## Ge4Se4Sn3Te3 [R3m, #160], (0001) in-plane biaxial strain of +2.4%, no out-of-plane cell relaxation
PBEsol results
remark: doubtful: the gap is so narrow that the bands may be inverted
electron band mass: 0.15 m₀

## GaInO3 II, +1.5% strain applied along the [0001] axis
PBEsol results
electron band mass: 0.19 m₀

## Ba3Hf2O9Zr [P4/mmm, #123]
PBEsol results
electron band mass: 0.49 m₀

## HfS4Zr [Pc, #7], lattice fixed to that of HfTiS4
PBE results
electron band mass: 0.58 m₀

## OOsSn [Pmn21, #31]
mBJ results
electron band mass: 0.72 m₀

## ZnLaScO4 [I4mm]
mBJ results
electron band mass: 1.14 m₀

## O6Pb2ScTa [C2/m, #12]
PBE results
electron band mass: 0.30 m₀

## BST50 [Pmm2, #25], +2.4% axial strain along [001] at fixed cross-section
LDA results
electron band mass: 0.70 m₀

## Ge3Hf3N16Si6 [P1, #1]
r²SCAN results
electron band mass: 0.48 m₀

## HfO6Sr2Ti [P4/mcc, #124]
PBE results
electron band mass: 0.83 m₀

## Ruddlesden–Popper Ba3O7Zr2
PBEsol results
electron band mass: 0.51 m₀

## HfO8Si2Sn [I-4m2, #119]
PBE results
electron band mass: 0.43 m₀

## Hf2ZrTiS8 [I-4]
PBE+U results
remark: doubtful
electron band mass: 0.49 m₀

## barium aluminum tantalate [P4/mmm, #123]
TPSS results
remark: doubtful
electron band mass: 0.43 m₀

## PbMg3S4 [R3m]
PBE results
electron band mass: 0.81 m₀

## Ge4HfO8Sn [P2/m, #10]
PBEsol results
electron band mass: 0.59 m₀